Simulation summary

Calculations on LiRuO3 (space group R3c) with rev-vdW-DF2 yield a density of states within about 0.2 eV of the Fermi level of 0.591 states/eV per atom.
Calculations on trigonal Bi4As2S3 (space group #164) with DD-RSH-CAM+SOC yield a calculated gap between filled and empty levels of 0.072 eV.
Calculations on Ba substituting for K (site 1 of 2) in K3Ta2PbO9 (space group P-3m1) (1 in 6) with r²SCAN yield a lattice constant a of 5.774 Å, a lattice constant c of 7.111 Å, a mean distance from the doped site to its 12 nearest neighbours of 2.862 Å and a change in volume per atom of 0.671 %.
With r2SCAN+rVV10, we obtain for δ-Pd2Al3 (space group P-3m1) a density of states within about 0.4 eV of the Fermi level of 0.223 states/eV per atom.
With DFT-LDA, we obtain for rhombohedral ordered Ga0.4Al0.6P0.2As0.8(11-20) (space group #160) (8.0 Å film) a calculated band gap of 1.1 eV.
Calculations on the (010) surface of VS (space group Pnma) (6.3 Å film) with HISS yield a calculated band gap of 0.0 eV.
Calculations on RuCo3Cu4Au (space group Imm2) with r²SCAN yield a net moment of 0.8 μB per atom.
Calculations on Sc2GaAlO6 (space group R-3) with GGA-PBEsol yield a mean electronic relative permittivity of 4.403, a long-wavelength refractive index (mean over directions) of 2.098 and a birefringence (extraordinary less ordinary index) of -0.197.
Calculations on Ni replacing Ru (Ni_Ru) (next to 6 Ru and 8 Zr) in tetragonal InRu3Zr2 (space group #123) (1 in 12) with MACE-MPA-0 (machine-learned potential) yield a substitution energy of 0.6 eV.
Calculations on tetragonal NbTi2CN2(110) (space group #107) (10.7 Å film) with HSE12+SOC yield a density of states within about 0.2 eV of the Fermi level of 0.257 states/eV per atom.
Calculations on tetragonal Fe4NbHf5(110) (space group #123) (8.8 Å film) with r²SCAN yield a surface energy of 2.4 J/m².
With r²SCAN, we obtain for tetragonal Pt3Co4 (space group #139) a lattice constant a of 2.673 Å, a lattice constant c of 25.23 Å, a density of 15.12 g/cm³, a mean distance to the nearest neighbour of 2.528 Å and a shortest distance between two atoms of 2.447 Å.